Simulation summary

Task: estimate the MACE-MPA-0 (machine-learned potential) result for NaGe6 (Cmcm).
Answer: bulk modulus 52 GPa